[r2SCAN+rVV10] clean Si(001)-(2×1) with one Sb substituted at the closest like top-layer site that is not bonded to the reaction site, reaction GeH4(g) → GeH3* + H* (dissociative adsorption) at the two atoms of one dimer (bare Si and bare Si), A = 2.36 nm² per surface cell: zero-point vibrational energy (ZPVE) correction to the barrier height, measured from the adsorbed state = -0.02 eV, ZPE correction to the apparent activation barrier, measured from the separated reactants = 0.00 eV, change in zero-point energy on adsorption, before reaction = 0.03 eV, change in zero-point energy from the separated reactants to the product = 0.06 eV
[PBEsol ΔSCF on r2SCAN+rVV10 geometries] dehydrated a-SiO2 surface carrying free OH groups (1.4 per nm²) alongside strained, exposed Si atoms, surface O atom (bonded to H and Si; donating an H bond to O; 0.8 Å below the adsorbate-free surface's top heavy atom) beside reacted tBuCOOH (split into C5H9O2 (on Si) and H (on O)), at a coverage of 0.69/nm² (remark: its lab check passed, but had no case like this; one small patch, and a learned potential made the glass; the surface is metastable, as it has a lower form; other products may be lower): O 1s binding energy (referenced to the vacuum level of the adsorbate-free surface, calibrated to one measured line) = 537.97 eV, ΔBE(O 1s) vs. the substrate peak = -0.21 eV
[r2SCAN-D4//PBE0-D3(BJ)] gas-phase reaction IrF → Ir + F (remark: not checked against measurements; spin-orbit coupling is treated only roughly): BDE_298 = 398.6 kJ/mol
[HSE06 on r2SCAN geometries] amorphous In-Ga-Zn oxide (In:Ga:Zn = 3:1:2), In atom (bonded to 6 O; 3.97 Å from the defect) at an O vacancy holding one H (charge -1; as H on metal; the missing O was bonded to 3 In and 1 Zn; nearest metals In at 1.7 Å, In at 2.1 Å, In at 2.5 Å, In at 2.7 Å and Zn at 3.7 Å) (remark: such values missed their lab check, which had only other elements; a learned potential made the glass; it may ionize in a larger cell; metals trap two of the electrons, and in HSE06 such forms are almost never as stable as charge +1): nuclear quadrupole interaction constant C_Q(¹¹⁵In) = -278 MHz
[DD-PBE0] amorphous Ga2O3 with an O vacancy, Δμ = 0 relative to ½O2, EF = CBM, sample 4 with 180 atoms (remark: a learned potential made the glass; not checked against measurements): lowest defect formation energy over all sites, charge state 0 = 2.98 eV
[r2SCAN on HSE06 geometries] beta-Si3N4 (P6_3/m), pair made of N-site C and interstitial O (C_N–O_i), charge +2, spin 1/2, on the N site with 3 Si at a mean 1.73 Å, about C1 symmetry, nucleus: Si with 4 N at 1.71 to 1.94 Å, 2.79 Å from the atom with the most spin (remark: the isotropic part lacks core polarization): isotropic HFCC of ²⁹Si = -62.2 MHz, axial spin-dipolar term b of the ²⁹Si A-tensor (A∥ = a_iso + 2b) = -4.65 MHz
[CCSD(T)//ωB97X-D3(BJ)] WO2(NH2) → WO(NH2) + O (gas phase) (remark: not checked against measurements): bond dissociation energy D_0 = 7.50 eV
[PBEsol + Boltzmann transport with a constant mean free path] orthorhombic YIrGe2 (Immm), crystal structure from r²SCAN, cell edges a, b, c in order of increasing length (remark: the same calculation in r2SCAN missed its lab check; so anisotropic that a polycrystal's value can lie far from the mean): Hall carrier concentration nH at 295 K (from the magnitude of the mean RH) = 1.27 ×10²² cm⁻³, Hall-effect mobility at 295 K per nm of carrier mean free path = 1.94 cm2/V·s
[HISS + one-dimensional multiphonon theory with HSE06 coupling] InGaZnO4 (P2/m), vacancy of Ga, with its cations ordered, net spin 1 μB at charge 0 and 0 μB at charge -1 (remark: one charge is never the lowest (negative U); the same atoms are lower as another defect; from an extrapolated curve; near or past the s-wave limit, so it only shows fast capture; depends on where the coupling is taken; such values missed their lab check badly, and real capture can be far faster): direct multiphonon hole capture cross-section at 300 K, charge state -1 = 1.6e-15 cm²
[r2SCAN meta-GGA] boron atom occupying an interstitial hole at the (110) twin grain boundary in MnP-type NiSi, solute concentration at the boundary of 1 atom/0.68 nm² (remark: not checked against measurements): interstitial segregation energy from bulk NiSi at the lowest-energy segregation site (negative if exothermic) = -0.45 eV
[harmonic transition-state theory on RPBE//rev-vdW-DF2] splitting of chemisorbed CH3CH into adsorbed CH3C and a hydrogen adatom on Si-terminated TaSi2(10-12): log10(kf/s⁻¹) at 200 °C = 7.7, log10(kf/s⁻¹) at 300 °C = 8.7, log10(kf/s⁻¹) at 400 °C = 9.3, log10(k_rev/s⁻¹) at 300 °C, per site at unit coverages = 7.6
[r2SCAN meta-GGA] cubic NiAl (Pm-3m), (110) antiphase boundary, nominal translation 1/2[1-11], laterally offset from the ideal structure, under equibiaxial in-plane tensile strain of 2% (remark: rough): excess volume per unit fault area, ΔV/A = 0.09 Å